Crystal & Space group & Method & Result \\
\hline
perovskite PuCrO$_3$ & - & r²SCAN & magnitude of m$_s$(Cr) with SOC 2.31 Bohr magnetons; magnitude of m$_s$(Pu) with SOC 4.24 Bohr magnetons \\
AuGeF$_6$ & P-1 & HSE06 & theoretical single-layer band gap 3.15 eV \\